DFT results

[PBEsol] tetragonal Ti5In2Sb (titanium indium antimonide) (space group I4/mmm), neutral Sb antisite on the In site (SbIn), 32-atom cell, from the pure elements: defect formation enthalpy ΔHf = -0.27 eV
[OFR2] monoclinic In3PAsSb (space group Pm), neutral As monovacancy (VAs) (site 2 of 2), 24-atom cell, from the pure elements (remark: doubtful: it includes the strain energy of another functional's geometry): defect formation enthalpy ΔHf = 2.46 eV
[r2SCAN] tetragonal Y2Pt3CuGa4 intermetallic (space group P-4m2), neutral Cu antisite on the Pt site (CuPt) (5-fold site), 30-atom cell, from the pure elements: defect formation enthalpy ΔHf = 1.48 eV
[PET-MAD-S 1.6 (machine-learned potential)] La2Au4Ga3Si (space group P-4m2), neutral Si-on-Ga antisite (4-fold site), 30-atom cell, from the pure elements: defect formation enthalpy ΔHf = 0.24 eV
[r²SCAN+SOC] rhombohedral La2CoSi (lanthanum cobalt silicide) (space group R3m), neutral Si monovacancy (VSi), 28-atom cell, from the pure elements (remark: doubtful: it includes the strain energy of another functional's geometry): defect formation enthalpy ΔHf = 2.88 eV
[r²SCAN+D3(BJ)] Hf8C4N3 (space group C2/m), neutral O interstitial, 30-atom cell, from the pure elements: defect formation enthalpy ΔHf = -5.29 eV
[PBEsol] Ca2Pd4AlGe3 (space group P-4m2), neutral Pd interstitial, 30-atom cell, from the pure elements: defect formation enthalpy ΔHf = 0.84 eV
[SevenNet-l3i5 (machine-learned potential)] rhombohedral KTe3O6F (space group R-3), neutral O self-interstitial (O_{i}), 44-atom cell, from the pure elements: defect formation enthalpy ΔHf = 0.46 eV